Relaxed structures from a DFT study of Pt on Mg's site in MgO (Fm-3m)

They can include metastable forms, forms that only their symmetry keeps from distorting, and reference structures, such as a clean host or a free molecule. Many lattices were held, and may come from another functional. Learned potentials proposed many of the starting structures, and made any amorphous part.

A supercell with the defect (79 Mg, 80 O and 1 Pt atoms, net moment 2 μB), relaxed in HSE06:
160
Lattice="4.2038 8.4076 -8.4076 8.4076 8.4076 4.2038 8.4076 -8.4076 4.2038" pbc="T T T"
O 8.406 4.212 -6.294
Mg 4.206 6.303 -6.31
O 6.306 6.306 -6.306
Mg 8.406 6.308 -6.302
Mg 6.304 8.408 -6.308
O 8.406 8.408 -6.302
O 8.405 2.102 -4.198
Mg 10.509 2.102 -4.204
O 2.104 4.202 -4.204
Mg 4.204 4.2 -4.209
O 6.306 4.202 -4.202
Mg 8.407 4.209 -4.199
O 10.51 4.205 -4.204
O 4.204 6.293 -4.212
Mg 6.305 6.303 -4.202
O 8.407 6.308 -4.202
Mg 10.509 6.306 -4.204
O 6.301 8.412 -4.199
Mg 8.41 8.408 -4.201
O 10.509 8.406 -4.204
O 8.419 10.51 -4.21
Mg 10.51 10.509 -4.204
O 12.6 10.509 -4.198
O 10.509 12.613 -4.204
Mg 6.311 0.004 -2.101
O 8.411 0.001 -2.101
Mg 10.512 0.001 -2.104
O 12.613 -0.009 -2.114
O 2.103 2.102 -2.1
Mg 4.204 2.102 -2.102
O 6.305 2.102 -2.104
Mg 8.407 2.102 -2.104
O 10.504 2.102 -2.113
Mg 12.614 2.102 -2.144
O 14.723 2.102 -2.113
O 4.204 4.196 -2.102
Mg 6.311 4.2 -2.101
O 8.411 4.203 -2.101
Mg 10.512 4.203 -2.104
O 12.613 4.212 -2.114
Mg 14.712 4.203 -2.105
O 16.813 4.203 -2.098
O 6.314 6.294 -2.101
Mg 8.412 6.303 -2.1
O 10.512 6.303 -2.101
Mg 12.613 6.309 -2.106
O 14.713 6.306 -2.102
Mg 16.813 6.303 -2.098
Mg 6.316 8.397 -2.101
O 8.419 8.399 -2.101
Mg 10.514 8.402 -2.102
O 12.613 8.408 -2.106
Mg 14.714 8.408 -2.099
O 16.814 8.399 -2.09
Mg 8.45 10.51 -2.1
O 10.516 10.509 -2.1
Mg 12.61 10.51 -2.101
O 14.704 10.509 -2.091
Mg 16.813 10.509 -2.06
Mg 10.514 12.617 -2.102
O 12.613 12.611 -2.106
Mg 14.714 12.611 -2.099
O 12.612 2.102 -0.125
Mg 6.304 -2.099 -0.001
O 8.407 -2.102 0
Mg 10.511 -2.105 0.001
O 2.102 0.001 -0.002
Mg 4.203 0.004 0.005
O 6.303 0.001 0
Mg 8.405 0.001 0.001
O 10.515 0.004 0.005
Mg 12.612 -0.011 -0.01
Mg 2.107 2.102 -0.003
O 4.206 2.102 -0.001
Mg 6.302 2.102 -0.005
O 8.397 2.102 -0.009
Mg 10.501 2.102 -0.01
Mg 14.723 2.102 -0.009
Mg 4.203 4.2 0.005
O 6.303 4.202 0
Mg 8.405 4.203 0.001
O 10.515 4.199 0.005
Mg 12.612 4.215 -0.01
O 14.709 4.2 0.005
Mg 16.817 4.203 0.003
Mg 6.304 6.303 -0.001
O 8.408 6.306 0
Mg 10.511 6.309 0.001
O 12.612 6.318 -0.008
Mg 14.712 6.309 0.002
O 16.814 6.303 0.002
Mg 18.917 6.306 0
Mg 8.41 8.408 -0.001
O 10.511 8.409 0
Mg 12.612 8.412 -0.005
O 14.713 8.409 0.002
Mg 16.815 8.402 0.005
O 18.917 8.406 0
Mg 10.513 10.509 0.005
O 12.61 10.509 0.001
Mg 14.709 10.509 0.004
Mg 6.303 -4.204 2.104
O 8.404 -4.205 2.1
Mg 10.505 -4.208 2.101
O 6.303 -2.105 2.101
Mg 8.403 -2.105 2.1
O 10.501 -2.114 2.101
Mg 12.611 -2.145 2.102
O 12.612 -0.127 2.102
Mg 6.301 -0.006 2.102
O 8.396 -0.008 2.1
Mg 10.5 -0.01 2.101
Mg 4.206 2.102 2.102
O 6.3 2.102 2.1
Mg 8.366 2.102 2.1
O 10.384 2.102 2.101
Pt 12.611 2.102 2.102
O 14.839 2.102 2.103
Mg 6.301 4.21 2.102
O 8.395 4.212 2.1
Mg 10.5 4.214 2.101
Mg 14.723 4.215 2.102
O 16.827 4.212 2.103
O 12.612 4.33 2.102
O 6.303 6.308 2.101
Mg 8.404 6.309 2.1
O 10.501 6.318 2.101
Mg 12.611 6.349 2.102
O 14.722 6.318 2.102
Mg 16.819 6.308 2.103
O 18.919 6.308 2.103
O 8.404 8.409 2.1
Mg 10.504 8.412 2.101
O 12.611 8.416 2.102
O 8.41 -6.306 4.198
Mg 8.408 -4.198 4.199
O 10.509 -4.206 4.202
O 8.408 -2.099 4.201
Mg 10.51 -2.105 4.202
O 12.611 -2.114 4.212
Mg 8.405 0.001 4.201
O 10.514 0.004 4.198
Mg 12.611 -0.011 4.213
O 14.708 0.004 4.199
Mg 10.499 2.102 4.213
Mg 14.722 2.102 4.214
O 16.826 2.102 4.213
Mg 8.405 4.203 4.201
O 10.514 4.2 4.198
Mg 12.611 4.214 4.214
O 14.708 4.2 4.199
Mg 16.818 4.203 4.203
O 8.408 6.303 4.202
Mg 10.51 6.309 4.202
O 12.611 6.318 4.212
Mg 8.408 8.402 4.199
O 12.611 2.102 4.33
Mg 14.71 0.001 6.308
O 14.719 2.102 6.317
Mg 16.815 2.102 6.308

A supercell with the defect (79 Mg, 80 O and 1 Pt atoms), relaxed in HSE06:
160
Lattice="4.2038 8.4076 -8.4076 8.4076 8.4076 4.2038 8.4076 -8.4076 4.2038" pbc="T T T"
Mg 6.372 8.408 -6.358
Mg 4.201 6.304 -6.302
O 6.312 6.32 -6.317
O 8.474 8.407 -6.268
Mg 10.442 2.049 -4.204
O 8.343 2.139 -4.207
O 2.102 4.204 -4.204
Mg 4.198 4.214 -4.205
O 6.29 4.228 -4.21
Mg 8.397 4.208 -4.206
O 10.511 4.186 -4.202
O 4.199 6.32 -4.214
Mg 6.309 6.319 -4.212
O 8.413 6.304 -4.202
Mg 10.513 6.299 -4.201
O 6.305 8.408 -4.217
Mg 8.421 8.408 -4.203
O 10.525 8.408 -4.191
O 8.413 10.511 -4.202
Mg 10.513 10.516 -4.201
O 10.511 12.629 -4.202
Mg 10.442 0 -2.156
Mg 6.306 0 -2.102
O 8.351 0 -2.072
O 12.609 0 -2.122
O 2.111 2.091 -2.091
Mg 4.225 2.106 -2.097
O 6.306 2.118 -2.102
Mg 8.387 2.106 -2.107
O 10.5 2.092 -2.112
Mg 12.609 2.103 -2.098
O 14.72 2.087 -2.113
O 4.205 4.213 -2.105
Mg 6.306 4.218 -2.102
O 8.406 4.213 -2.099
Mg 10.503 4.196 -2.108
O 12.606 4.186 -2.112
Mg 14.714 4.189 -2.112
O 6.306 6.316 -2.102
Mg 8.41 6.307 -2.102
O 10.51 6.302 -2.1
Mg 12.606 6.298 -2.104
O 14.693 6.293 -2.111
Mg 16.789 6.305 -2.101
Mg 6.306 8.408 -2.102
O 8.41 8.408 -2.102
Mg 10.515 8.408 -2.1
O 12.604 8.408 -2.104
Mg 14.686 8.408 -2.123
Mg 8.409 10.508 -2.102
O 10.51 10.513 -2.1
Mg 12.606 10.517 -2.104
O 14.693 10.522 -2.111
Mg 16.789 10.51 -2.101
Mg 10.503 12.619 -2.108
O 12.606 12.629 -2.112
Mg 14.714 12.626 -2.112
Mg 6.33 -2.128 0.005
O 8.413 -2.115 0.004
Mg 10.503 -2.098 -0.006
Pt 0 0 -0.001
O 2.468 0 0.003
Mg 4.355 0 0.008
O 6.347 0 0.014
Mg 8.408 0 0.001
O 10.508 0 -0.013
Mg 12.608 0 0.01
Mg 2.17 2.049 0.001
O 4.269 2.139 0.004
Mg 6.33 2.128 0.006
O 8.413 2.115 0.004
Mg 10.503 2.098 -0.006
O 12.606 2.088 -0.01
Mg 14.716 2.089 -0.008
Mg 4.215 4.208 0.003
O 6.321 4.228 0.006
Mg 8.413 4.214 0.002
O 10.509 4.204 0
Mg 12.606 4.194 -0.002
O 14.698 4.18 -0.006
Mg 16.804 4.199 -0.003
Mg 6.303 6.319 0.008
O 8.413 6.32 0.01
Mg 10.516 6.31 0.006
O 12.606 6.293 -0.003
Mg 14.689 6.28 -0.005
O 16.751 6.268 -0.003
Mg 18.849 6.359 -0.001
Mg 8.411 8.408 -0.011
O 10.511 8.408 0.013
Mg 12.611 8.408 -0.001
O 14.672 8.408 -0.014
Mg 16.664 8.408 -0.008
O 18.551 8.408 -0.002
Mg 10.516 10.505 0.006
O 12.606 10.522 -0.004
Mg 14.689 10.536 -0.005
O 4.204 -4.204 2.102
Mg 6.305 -4.219 2.112
O 8.413 -4.222 2.112
Mg 10.516 -4.211 2.108
Mg 4.23 -2.103 2.101
O 6.326 -2.115 2.111
Mg 8.413 -2.109 2.104
O 10.509 -2.105 2.1
Mg 12.61 -2.101 2.102
Mg 6.334 0 2.123
O 8.415 0 2.104
Mg 10.504 0 2.1
O 12.609 0 2.102
Mg 4.23 2.102 2.101
O 6.326 2.115 2.111
Mg 8.413 2.109 2.104
O 10.509 2.105 2.1
Mg 12.609 2.101 2.102
O 14.713 2.091 2.102
O 4.204 4.204 2.102
Mg 6.305 4.219 2.112
O 8.413 4.221 2.112
Mg 10.516 4.212 2.108
O 12.613 4.195 2.099
Mg 14.713 4.189 2.102
O 16.814 4.195 2.105
O 6.299 6.32 2.113
Mg 8.41 6.304 2.098
O 10.519 6.317 2.113
Mg 12.632 6.302 2.107
O 14.713 6.289 2.102
Mg 16.794 6.302 2.097
O 18.907 6.316 2.091
O 8.41 8.408 2.121
O 12.668 8.408 2.072
Mg 10.577 8.408 2.157
O 8.408 -6.328 4.203
Mg 8.408 -4.199 4.204
O 10.508 -4.222 4.202
O 8.407 -2.109 4.204
Mg 10.506 -2.108 4.201
O 12.606 -2.104 4.202
Mg 8.408 0 4.204
O 10.494 0 4.191
Mg 12.598 0 4.203
O 14.714 0 4.217
O 8.408 2.109 4.204
Mg 10.506 2.108 4.201
O 12.606 2.104 4.202
Mg 14.71 2.089 4.212
O 16.82 2.088 4.214
Mg 8.407 4.199 4.204
O 10.508 4.222 4.202
Mg 12.622 4.2 4.206
O 14.729 4.18 4.21
Mg 16.821 4.193 4.205
O 8.407 6.328 4.203
O 12.676 6.268 4.207
Mg 10.576 6.359 4.205
O 12.546 0 6.269
O 14.707 2.088 6.317
Mg 16.818 2.103 6.302
Mg 14.647 0 6.358
